Simulation summary

At the GGA-PBE level, CuAu-type InGaAs2 (remark: doubtful: the run may have ended in a false, metastable or unconverged electronic or spin state) shows an arithmetic mean of the Voigt and Reuss shear moduli of 28.91 GPa, a Hill Young's modulus EH of 73.53 GPa, a stiffness matrix element C11 of 93.59 GPa, a stiffness matrix element C12 of 27.04 GPa, a νH of 0.272 and a HV (empirical estimate) of 4.366 GPa.
According to GGA-PBE, InAl2AsBi2 (space group Cm) has an arithmetic mean of the Voigt and Reuss shear moduli of 22.43 GPa, a Hill Young's modulus EH of 57.07 GPa, a νH of 0.272, a polycrystalline P-wave velocity of 3.519 km s⁻¹, a S-wave velocity of the polycrystalline material of 1.968 km s⁻¹ and a Debye temperature ΘD from the average sound velocity of 206.3 K.
According to MACE-MPA-0 (machine-learned potential), Hf2TiC2N (space group P-3m1) has an arithmetic mean of the Voigt and Reuss shear moduli of 181.7 GPa, a Hill Young's modulus EH of 437.9 GPa, a stiffness matrix element C11 of 498.0 GPa, a stiffness matrix element C12 of 137.7 GPa, a stiffness matrix element C13 of 123.8 GPa and a stiffness matrix element C33 of 462.9 GPa.
According to MACE-MPA-0 (machine-learned potential), Mg3CdZn2Se6 (space group P3m1) has an arithmetic mean of the Voigt and Reuss shear moduli of 18.38 GPa, a Hill Young's modulus EH of 48.88 GPa, a stiffness matrix element C11 of 77.91 GPa, a stiffness matrix element C12 of 35.63 GPa, a stiffness matrix element C13 of 29.33 GPa and a stiffness matrix element C33 of 85.28 GPa.